Calculations on an O atom (neighbours Ga at 1.90 Å (which has 4 O), Ga at 1.95 Å (4 O), Zn at 2.09 Å (4 O), In at 2.31 Å (4 O); 2.86 Å from the defect) at an O vacancy (charge +2; the missing O was bonded to 1 In and 2 Ga; nearest metals In at 2.1 Å, Ga at 2.6 Å, Ga at 2.6 Å, In at 3.3 Å and Zn at 3.4 Å) in low-density amorphous InGaZnO4 (5.53 g/cm³) (1 eV broadening, energy scale calibrated to ZnO's measured peak) with r2SCAN with half a core hole (remark: not checked against measurements; a learned potential made the glass) yield a peak cross-section of the O K-edge absorption (1st of 3 peaks) of 1.45 Mb, a peak cross-section of the O K-edge absorption (2nd of 3 peaks) of 1.13 Mb and a peak cross-section of the O K-edge absorption (3rd of 3 peaks) of 0.68 Mb. Calculations on the SiH3CH3* → SiH2CH3* + H* step on Co/Si-terminated CoSi(100) carrying 1.3 preadsorbed N,N'-diisopropylacetamidinate (iPr-amd) ligands per nm² (1.56 nm² cell, iPr-amd: N,N'-diisopropylacetamidinate) with harmonic transition-state theory on r2SCAN+rVV10//rev-vdW-DF2 (remark: the same calculation in rev-vdW-DF2 missed its lab check on clean surfaces' barriers; it may split as it lands; the slab's lower magnetic state isn't used) yield a log10 of the forward rate constant in s⁻¹ (200 °C) of 11.3, a log10 of the forward rate constant in s⁻¹ (300 °C) of 11.6 and a log10 of the forward rate constant in s⁻¹ (400 °C) of 11.9. Calculations on a single Fe adatom on Ru(0001), with a quarter layer of O in hcp hollows (2×2) (including any reaction with the surface) with r2SCAN+rVV10 (remark: this method missed its lab check; it reacts with the surface, and a lower structure may well be missing; the slab's magnetism may be an artefact) yield a binding energy against the free atom (positive if bound) of 3.69 eV. Calculations on SiH2(NEt2)2 adsorbed on bare GaAs(110) (coverage 0.55 per nm², intact) with HSE06-D3//r2SCAN+rVV10 (remark: the same calculation in r2SCAN+rVV10 missed its lab check) yield an adsorption energy (negative if bound) of -1.29 eV. With r2SCAN+rVV10//rev-vdW-DF2, we obtain for Zr(CH3O) adsorbed on Si-terminated ZrSi2(021) (axes c < a < b) (remark: the same calculation in rev-vdW-DF2 missed its lab check) a formation energy (against Zr(s), CH4(g), H2O(g) and H2(g)) of -1.43 eV. With r2SCAN molecular dynamics, we obtain for the recoil ejection of F from the surface of initially bare cubic TaN(100), then modified (added F: 5.2 per nm²) (kick along the outward normal to the F atom, which has 1 F-Ta bond to the surface and is outermost, 0.77 nm² cell at 0 K, one trajectory after a recoil of 6.21 eV) (remark: the fragment may still share charge with the slab where its flight was stopped) a kinetic energy of the F along the normal (at 7.09 fs) of 4.76 eV, a kinetic energy of the F along the normal (at 15.59 fs) of 3.07 eV, a kinetic energy of the F along the normal (at 24.29 fs) of 2.11 eV, a kinetic energy of the F along the normal (at 36.88 fs) of 1.53 eV and a kinetic energy of the F along the normal (at 51.23 fs) of 1.24 eV. With DFT-LDA, we obtain for polar orthorhombic (Pca21) ZrO2 with Sc on 6.25% of the cation sites and W on 3.12% of the cation sites (stress-free, one quasi-random Zr29Sc2WO64 cell, uniform polarization reversal with oxygen crossing the cation planes, through Pbcm) (remark: the same calculation in r2SCAN+rVV10 missed its lab check; real films switch at far lower fields) an intrinsic coercive field from the path's steepest slope (forward) of 14.6 MV/cm and an intrinsic coercive field from the path's steepest slope (backward) of 14.6 MV/cm. Calculations on Pd on Al's site in InAlP2 in P-4m2 (with the pure elements as reservoirs) with HSE06 hybrid DFT (remark: a hybrid suits this metal reservoir poorly; not checked against measurements) yield a formation energy with Fermi level in mid gap of 2.08 eV, a most stable charge with Fermi level in mid gap of -1 e, a formation energy with Fermi level at valence band top (charge +1) of 2.19 eV, a formation energy with Fermi level at valence band top (charge 0) of 2.46 eV, a formation energy with Fermi level at valence band top (charge -1) of 3.21 eV and a formation energy with Fermi level at valence band top (charge -2) of 4.80 eV.